Computed values

Compound	Symmetry	Functional	Remark	Highest-frequency Γ mode without LO–TO splitting [cm⁻¹]
FePt4	I4/m	GGA-PBEsol	without LO-TO splitting	187